DFT results

r2SCAN run on CaCr4C4 (I4/m, tetragonal) finished: theoretical energy band gap = 0.00 eV
r2SCAN+rVV10 run on AgCd3GaS5 (P1) finished: magnetization M = 0.00 μB per atom
r2SCAN run on Sr2ZnSi (Amm2) finished: bulk elastic modulus = 35 GPa
HSE06, as a correction to r2SCAN+rVV10 run on (11-1)-oriented BeP2 surface (C2/c, monoclinic) (remark: about 0.5 eV less on a face of like energy) finished: IP (HSE06) = 5.39 eV, EA (HSE06, most stable surface) = 3.85 eV